Simulation summary

formula, symmetry, method, remark, energy of mixing from Tl3ClBr2 and Rb3ClBr2 in the P-3m1 structure [meV/atom]
monoclinic Tl3Rb3Cl2Br4, Cm, MS1, doubtful: it includes the strain energy of another functional's geometry, -1.851
monoclinic Tl2RbClBr2, Cm, r²SCAN+SOC, doubtful: it includes the strain energy of another functional's geometry, 1.124